Simulation summary

Ga4RhIr2Ba (R-3m, No. 166), Pt atom occupying an Ir lattice site, substitution level 1/8
functional: vdW-DF-C09
density of states within about 0.4 eV of the Fermi level: 0.418 states/eV per atom

Ca2AgTeO6 (P1), F substituting for O (site 4 of 6), 1 in 18
functional: HSE
density of states within about 0.4 eV of the Fermi level: 0.035 states/eV per atom